Calculated properties

Task: estimate the r2SCAN result for an O atom (bonded to 3 In and 1 Zn; 3.19 Å from the defect) at an O vacancy with one H 3.3 Å away (charge -1; as H on metal; the missing O was bonded to 3 In and 1 Zn; the metals nearest to the vacant site are In at 1.7 Å, In at 2.1 Å, In at 2.5 Å, In at 2.7 Å and Zn at 3.7 Å) in amorphous In-Ga-Zn oxide (In:Ga:Zn = 3:1:2) (remark: not checked against measurements; a learned potential made the glass; it may ionize in a larger cell; metals trap two of the electrons, and in HSE06 such forms are almost never as stable as charge +1; without the cell's charged background, about 0.2 eV higher per unit of positive charge; with the core hole its sign may differ).
Answer: initial-state O 1s binding-energy shift (relative to its element's mean in the defect-free film) -0.21 eV and initial-state O 1s binding-energy shift (relative to the same atom without the defect) -0.07 eV

Q: What does r2SCAN give for an O atom (bonded to 2 In and 1 Ga; 3.93 Å from the defect) at an O vacancy holding two H (charge +2; as one H on metal and a hydroxyl; the missing O was bonded to 3 Ga; nearest metals Ga at 1.9 Å, Ga at 2.0 Å, Ga at 2.4 Å, In at 3.3 Å and Ga at 3.3 Å) in amorphous In-Ga oxide (In:Ga = 1:1) (remark: not checked against measurements; a learned potential made the glass; without the cell's charged background, about 0.2 eV higher per unit of positive charge; with the core hole its sign may differ)?
A: The initial-state O 1s binding-energy shift (relative to its element's mean in the defect-free film) is -0.02 eV and the initial-state O 1s binding-energy shift (relative to the same atom without the defect) is -0.05 eV.

Q: What does r2SCAN give for an O atom (bonded to 1 In and 2 Ga; 3.95 Å from the defect) at interstitial H (charge +1; as a hydroxyl; nearest metals Ga at 2.3 Å, Ga at 2.5 Å, Ga at 2.6 Å, Ga at 3.0 Å and Ga at 3.2 Å) in amorphous In-Ga mixed oxide with a molar In-to-Ga ratio of 1:5 (remark: not checked against measurements; a learned potential made the glass; without the cell's charged background, about 0.2 eV higher per unit of positive charge; with the core hole its sign may differ)?
A: The initial-state O 1s binding-energy shift (relative to its element's mean in the defect-free film) is -0.62 eV and the initial-state O 1s binding-energy shift (relative to the same atom without the defect) is 0.14 eV.

Q: What does r2SCAN give for an O atom (bonded to 4 In; 2.62 Å from the defect) at an O vacancy holding two H (charge 0; as two H on metals; the missing O was bonded to 2 In and 1 Zn; nearest metals Zn at 1.9 Å, In at 2.2 Å, In at 2.4 Å, Zn at 3.2 Å and In at 3.4 Å) in amorphous In-Zn mixed oxide with a molar In-to-Zn ratio of 5:1 (remark: not checked against measurements; a learned potential made the glass; the structure isn't a minimum in HSE06; with the core hole its sign may differ)?
A: The initial-state O 1s binding-energy shift (relative to its element's mean in the defect-free film) is -0.27 eV and the initial-state O 1s binding-energy shift (relative to the same atom without the defect) is -0.41 eV.

Task: estimate the r2SCAN result for an O atom (bonded to 4 In; 2.90 Å from the defect) at an O vacancy holding one H (charge +1; as H on metal; the missing O was bonded to 3 In and 1 Zn; nearest metals In at 2.2 Å, In at 2.3 Å, Zn at 2.5 Å, In at 2.6 Å and Ga at 3.3 Å) in amorphous In-Ga-Zn oxide (In:Ga:Zn = 4:1:1) (remark: not checked against measurements; a learned potential made the glass; without the cell's charged background, about 0.2 eV higher per unit of positive charge; with the core hole its sign may differ).
Answer: initial-state O 1s binding-energy shift (relative to its element's mean in the defect-free film) 0.01 eV and initial-state O 1s binding-energy shift (relative to the same atom without the defect) 0.02 eV

Task: estimate the r2SCAN result for an O atom (neighbours Ga at 1.85 Å (which has 4 O), Zn at 2.02 Å (4 O), Zn at 2.07 Å (4 O), Zn at 2.15 Å (5 O)) in amorphous Ga-Zn mixed oxide with a molar Ga-to-Zn ratio of 1:2 (defect-free, melt-quenched sample 3) (remark: not checked against measurements; a learned potential made the glass).
Answer: initial-state O 1s binding-energy shift (relative to its element's mean in the defect-free film) 0.28 eV

Task: estimate the r2SCAN result for an O atom (bonded to 3 Ga; 3.20 Å from the defect) at an O vacancy holding one H (charge -1; as H on metal; the missing O was bonded to 2 Ga and 2 Zn; nearest metals Zn at 1.6 Å, Ga at 1.8 Å, Ga at 2.1 Å, Zn at 2.2 Å and Ga at 3.2 Å) in amorphous Ga-Zn mixed oxide with a molar Ga-to-Zn ratio of 5:1 (remark: not checked against measurements; a learned potential made the glass; metals trap two of the electrons; without the cell's charged background, about 0.2 eV higher per unit of positive charge; with the core hole its sign may differ).
Answer: initial-state O 1s binding-energy shift (relative to its element's mean in the defect-free film) -0.16 eV and initial-state O 1s binding-energy shift (relative to the same atom without the defect) -0.16 eV

Q: What does r2SCAN give for an O atom (bonded to 1 In and 2 Ga; 2.69 Å from the defect) at interstitial H (charge +1; as a hydroxyl; nearest metals Ga at 2.4 Å, Ga at 2.4 Å, Ga at 2.4 Å, In at 2.8 Å and In at 2.9 Å) in amorphous In-Ga oxide (In:Ga = 2:1) (remark: not checked against measurements; a learned potential made the glass; without the cell's charged background, about 0.2 eV higher per unit of positive charge; with the core hole its sign may differ)?
A: The initial-state O 1s binding-energy shift (relative to its element's mean in the defect-free film) is -0.09 eV and the initial-state O 1s binding-energy shift (relative to the same atom without the defect) is 0.10 eV.

Q: What does r2SCAN give for an O atom (bonded to 2 Ga and 1 Zn; 2.60 Å from the defect) at interstitial H (charge -1; as a hydroxyl; nearest metals Zn at 2.4 Å, Ga at 2.4 Å, Ga at 2.4 Å, Zn at 2.5 Å and Ga at 2.6 Å) in amorphous Ga-Zn mixed oxide with a molar Ga-to-Zn ratio of 2:1 (remark: not checked against measurements; a learned potential made the glass; metals trap two of the electrons; includes a lasting rearrangement of the glass; without the cell's charged background, about 0.2 eV higher per unit of positive charge; with the core hole its sign may differ)?
A: The initial-state O 1s binding-energy shift (relative to its element's mean in the defect-free film) is -0.35 eV and the initial-state O 1s binding-energy shift (relative to the same atom without the defect) is -0.14 eV.

Task: estimate the r2SCAN result for an O atom (bonded to 2 Ga and 1 Zn; 2.69 Å from the defect) at an O vacancy holding one H (charge -1; as H on metal; the missing O was bonded to 1 In and 2 Ga; nearest metals Ga at 1.7 Å, In at 1.8 Å, Ga at 2.1 Å, Ga at 3.0 Å and Ga at 3.5 Å) in amorphous In-Ga-Zn oxide (In:Ga:Zn = 2:3:1) (remark: not checked against measurements; a learned potential made the glass; the structure isn't a minimum in HSE06; metals trap two of the electrons, and in HSE06 such forms are almost never as stable as charge +1; includes a lasting rearrangement of the glass; without the cell's charged background, about 0.2 eV higher per unit of positive charge; with the core hole its sign may differ).
Answer: initial-state O 1s binding-energy shift (relative to its element's mean in the defect-free film) 0.14 eV and initial-state O 1s binding-energy shift (relative to the same atom without the defect) -0.15 eV

Task: estimate the r2SCAN result for an O atom (bonded to 1 In and 2 Zn; 3.32 Å from the defect) at an O vacancy (charge 0; the missing O was bonded to 1 Ga and 2 Zn; nearest metals Ga at 1.4 Å, Zn at 1.5 Å, Zn at 2.1 Å, Zn at 3.1 Å and In at 3.5 Å) in In-Ga-Zn oxide (amorphous, 2:1:3 metal atomic ratio) (remark: not checked against measurements; a learned potential made the glass; with the core hole its sign may differ).
Answer: initial-state O 1s binding-energy shift (relative to its element's mean in the defect-free film) -0.72 eV and initial-state O 1s binding-energy shift (relative to the same atom without the defect) -0.05 eV

Q: What does r2SCAN give for an O atom (bonded to 1 In and 2 Ga; 2.85 Å from the defect) at an O vacancy (charge 0; the missing O was bonded to 2 In and 1 Ga; nearest metals In at 1.6 Å, Ga at 1.8 Å, In at 2.7 Å, Ga at 3.0 Å and Ga at 3.3 Å) in amorphous In-Ga oxide (In:Ga = 1:2) (remark: not checked against measurements; a learned potential made the glass; with the core hole its sign may differ)?
A: The initial-state O 1s binding-energy shift (relative to its element's mean in the defect-free film) is 0.03 eV and the initial-state O 1s binding-energy shift (relative to the same atom without the defect) is -0.30 eV.

Q: What does r2SCAN give for an O atom (bonded to 3 In and 1 Ga; 3.96 Å from the defect) at an O vacancy with one H 2.5 Å away (charge -1; as H on metal; the missing O was bonded to 3 In and 1 Zn; the metals nearest to the vacant site are In at 1.6 Å, In at 1.8 Å, Zn at 2.7 Å, In at 2.7 Å and In at 3.3 Å) in In-Ga-Zn oxide (amorphous, 5:1:3 metal atomic ratio) (remark: not checked against measurements; a learned potential made the glass; metals trap two of the electrons, and in HSE06 such forms are almost never as stable as charge +1; without the cell's charged background, about 0.2 eV higher per unit of positive charge; with the core hole its sign may differ)?
A: The initial-state O 1s binding-energy shift (relative to its element's mean in the defect-free film) is 0.03 eV and the initial-state O 1s binding-energy shift (relative to the same atom without the defect) is 0.00 eV.

Task: estimate the r2SCAN result for an O atom (bonded to 2 Ga and 1 Zn; 2.71 Å from the defect) at an O vacancy holding one H (charge +1; as H on metal; the missing O was bonded to 2 Ga and 1 Zn; nearest metals Ga at 1.5 Å, Ga at 2.1 Å, Zn at 2.3 Å, Ga at 3.3 Å and Ga at 3.4 Å) in amorphous Ga-Zn mixed oxide with a molar Ga-to-Zn ratio of 1:1 (remark: not checked against measurements; a learned potential made the glass; without the cell's charged background, about 0.2 eV higher per unit of positive charge; with the core hole its sign may differ).
Answer: initial-state O 1s binding-energy shift (relative to its element's mean in the defect-free film) -0.07 eV and initial-state O 1s binding-energy shift (relative to the same atom without the defect) 0.14 eV

Q: What does r2SCAN give for an O atom (bonded to 1 In and 3 Zn; 3.93 Å from the defect) at interstitial H (charge -1; as a hydroxyl; nearest metals Zn at 2.3 Å, In at 2.4 Å, Zn at 2.5 Å, Zn at 2.6 Å and In at 3.1 Å) in amorphous In-Zn mixed oxide with a molar In-to-Zn ratio of 1:2 (remark: not checked against measurements; a learned potential made the glass; it may ionize in a larger cell; metals trap two of the electrons, and in HSE06 such forms are almost never as stable as charge +1; includes a lasting rearrangement of the glass; without the cell's charged background, about 0.2 eV higher per unit of positive charge; with the core hole its sign may differ)?
A: The initial-state O 1s binding-energy shift (relative to its element's mean in the defect-free film) is 0.16 eV and the initial-state O 1s binding-energy shift (relative to the same atom without the defect) is 0.21 eV.

Task: estimate the r2SCAN result for an O atom (bonded to 3 Ga; 2.84 Å from the defect) at interstitial H (charge +1; as a hydroxyl; nearest metals Ga at 2.4 Å, Ga at 2.4 Å, Ga at 2.8 Å, Ga at 3.0 Å and Ga at 3.3 Å) in amorphous Ga2O3 (remark: not checked against measurements; a learned potential made the glass; without the cell's charged background, about 0.2 eV higher per unit of positive charge; with the core hole its sign may differ).
Answer: initial-state O 1s binding-energy shift (relative to its element's mean in the defect-free film) -0.03 eV and initial-state O 1s binding-energy shift (relative to the same atom without the defect) 0.03 eV

Task: estimate the r2SCAN result for an O atom (bonded to 4 Zn; 1.88 Å from the defect) at an O vacancy (charge +2; the missing O was bonded to 4 Zn; nearest metals Zn at 1.6 Å, Zn at 1.9 Å, Zn at 2.2 Å, Zn at 2.5 Å and Zn at 3.1 Å) in amorphous Ga-Zn mixed oxide with a molar Ga-to-Zn ratio of 1:5 (remark: not checked against measurements; a learned potential made the glass; includes a lasting rearrangement of the glass; without the cell's charged background, about 0.2 eV higher per unit of positive charge; with the core hole its sign may differ).
Answer: initial-state O 1s binding-energy shift (relative to its element's mean in the defect-free film) -0.07 eV and initial-state O 1s binding-energy shift (relative to the same atom without the defect) 0.35 eV

Task: estimate the r2SCAN result for an O atom (bonded to 3 In; 1.97 Å from the defect) at interstitial H (charge +1; as a hydroxyl; nearest metals In at 2.5 Å, In at 2.7 Å, In at 2.9 Å, In at 3.2 Å and In at 3.3 Å) in amorphous In-Ga mixed oxide with a molar In-to-Ga ratio of 3:1 (remark: not checked against measurements; a learned potential made the glass; without the cell's charged background, about 0.2 eV higher per unit of positive charge; with the core hole its sign may differ).
Answer: initial-state O 1s binding-energy shift (relative to its element's mean in the defect-free film) 0.20 eV and initial-state O 1s binding-energy shift (relative to the same atom without the defect) 0.07 eV

Q: What does r2SCAN give for an O atom (bonded to 2 In and 1 Ga; 2.60 Å from the defect) at an O vacancy with one H 2.5 Å away (charge -1; as H on metal; the missing O was bonded to 1 In and 2 Zn; the metals nearest to the vacant site are Zn at 1.2 Å, In at 1.9 Å, Zn at 2.8 Å, Ga at 3.1 Å and Ga at 3.4 Å) in underdense amorphous InGaZnO4 of density 5.24 g/cm³ (remark: not checked against measurements; a learned potential made the glass; metals trap two of the electrons, and in HSE06 such forms are almost never as stable as charge +1; without the cell's charged background, about 0.2 eV higher per unit of positive charge; with the core hole its sign may differ)?
A: The initial-state O 1s binding-energy shift (relative to its element's mean in the defect-free film) is -0.28 eV and the initial-state O 1s binding-energy shift (relative to the same atom without the defect) is -0.15 eV.

Q: What does r2SCAN give for an O atom (bonded to 2 In and 2 Zn; 2.86 Å from the defect) at an O vacancy (charge +2; the missing O was bonded to 1 In and 3 Zn; nearest metals Zn at 1.8 Å, Zn at 2.0 Å, In at 2.7 Å, Zn at 2.7 Å and In at 3.3 Å) in amorphous In-Zn mixed oxide with a molar In-to-Zn ratio of 2:1 (remark: not checked against measurements; a learned potential made the glass; without the cell's charged background, about 0.2 eV higher per unit of positive charge; with the core hole its sign may differ)?
A: The initial-state O 1s binding-energy shift (relative to its element's mean in the defect-free film) is 0.44 eV and the initial-state O 1s binding-energy shift (relative to the same atom without the defect) is 0.21 eV.

Q: What does r2SCAN give for an O atom (bonded to 2 In, 1 Ga and 1 Zn; 3.98 Å from the defect) at an O vacancy (charge 0; the missing O was bonded to 2 In and 1 Zn; nearest metals In at 1.8 Å, Zn at 2.0 Å, In at 2.1 Å, In at 3.5 Å and Ga at 3.5 Å) in In-Ga-Zn oxide (amorphous, 4:2:3 metal atomic ratio) (remark: not checked against measurements; a learned potential made the glass; with the core hole its sign may differ)?
A: The initial-state O 1s binding-energy shift (relative to its element's mean in the defect-free film) is 0.73 eV and the initial-state O 1s binding-energy shift (relative to the same atom without the defect) is 0.01 eV.

Q: What does r2SCAN give for an O atom (bonded to 2 In and 2 Zn; 3.93 Å from the defect) at an O vacancy holding one H (charge -1; as H on metal; the missing O was bonded to 3 In and 1 Zn; nearest metals In at 1.6 Å, In at 2.0 Å, Zn at 2.3 Å, In at 2.7 Å and In at 3.6 Å) in amorphous In-Zn mixed oxide with a molar In-to-Zn ratio of 1:3 (remark: not checked against measurements; a learned potential made the glass; it may ionize in a larger cell; metals trap two of the electrons, and in HSE06 such forms are almost never as stable as charge +1; without the cell's charged background, about 0.2 eV higher per unit of positive charge; with the core hole its sign may differ)?
A: The initial-state O 1s binding-energy shift (relative to its element's mean in the defect-free film) is -0.12 eV and the initial-state O 1s binding-energy shift (relative to the same atom without the defect) is -0.29 eV.

Task: estimate the r2SCAN result for an O atom (bonded to 3 Ga; to 2 Ga and 1 Zn without the defect; 2.01 Å from the defect) at an O vacancy (charge +2; the missing O was bonded to 2 Ga and 1 Zn; nearest metals Ga at 1.9 Å, Zn at 2.1 Å, Ga at 2.6 Å, Ga at 3.2 Å and Zn at 3.3 Å) in amorphous In-Ga-Zn oxide (In:Ga:Zn = 1:3:2) (remark: not checked against measurements; a learned potential made the glass; without the cell's charged background, about 0.2 eV higher per unit of positive charge; with the core hole its sign may differ).
Answer: initial-state O 1s binding-energy shift (relative to its element's mean in the defect-free film) 0.75 eV and initial-state O 1s binding-energy shift (relative to the same atom without the defect) 0.79 eV

Task: estimate the r2SCAN result for an O atom (bonded to 2 In and 1 Ga; 3.43 Å from the defect) at an O vacancy holding one H (charge -1; as H on metal; the missing O was bonded to 2 In and 1 Ga; nearest metals Ga at 1.9 Å, In at 2.3 Å, In at 2.3 Å, In at 3.3 Å and In at 3.5 Å) in amorphous In-Ga-Zn oxide (In:Ga:Zn = 3:2:1) (remark: not checked against measurements; a learned potential made the glass; it may ionize in a larger cell; metals trap two of the electrons, and in HSE06 such forms are almost never as stable as charge +1; without the cell's charged background, about 0.2 eV higher per unit of positive charge; with the core hole its sign may differ).
Answer: initial-state O 1s binding-energy shift (relative to its element's mean in the defect-free film) -0.30 eV and initial-state O 1s binding-energy shift (relative to the same atom without the defect) 0.10 eV